Calculated properties

With r2SCAN, of the electrons alone, at long wavelengths, we obtain for Ga4Sb3As (I-42m) a double refraction of 0.015 and a refractive index of 3.813.